Task: estimate the r2SCAN result for CrPt2 (I4/mmm).
Answer: ΔE_f -0.41 eV per atom

Task: estimate the HSE06+D3 result for chalcopyrite LiAlTe2.
Answer: cell volume per atom 28.0 Å³ per atom

Task: estimate the r2SCAN result for HfTaC (Pnma).
Answer: modulus of elasticity in shear 132 GPa and elastic modulus (E) 329 GPa

Task: estimate the HSE06 result for TlSr8Cu15O16 (C2/m).
Answer: ΔE_f -1.41 eV per atom